Calculations on zinc metatitanate (ZnTiO3) (space group Pnma) with evGW@r2SCAN yield a photon energy at which the absorption coefficient reaches 10 μm⁻¹ of 4.810 eV, a reflectivity R(λ = 589 nm) of 15.77 %, a refractive index at a wavelength of 589 nm of 2.318, a k (589 nm) of 0.000, a refractive index at a wavelength of 193 nm of 2.290 and a k (193 nm) of 1.707.